Simulation summary

GaN(0001) with 75% NH₂ and 25% NH₃ on the top-layer Ga sites, surface N atom (bonded to 3 H and Ga; donating 2 H bonds to N, donating an H bond to O; 0.1 Å below the adsorbate-free surface's top heavy atom) beside reacted HCOOH (split into CHO2 (with no bond to the surface) and H (on N)), coverage 0.95 per nm²
functional: r²SCAN ΔSCF on r²SCAN+rVV10 geometries
remark: its lab check passed, but had no case like this; the slab has an unscreened polarization field; other products may be lower
relaxation contribution to the N 1s chemical shift with respect to the substrate peak: 1.51 eV